At the DFT (PBEsol) level, the band of the C-C stretch of CH bonded to two C and Hf (the higher in wavenumber of 2 such; 4 modes per cell) at the reacting site after the step O-H* + HfCp2Me2 → O-Hf(C5H5)2Me* + CH4 on α-cristobalite SiO2(101) with 4.9 single silanols per nm² (1.6 nm² cell) (remark: such values missed their lab check in r2SCAN+rVV10; the product may have lower forms) shows a harmonic wavenumber (intensity-weighted mean) of 1378 cm-1.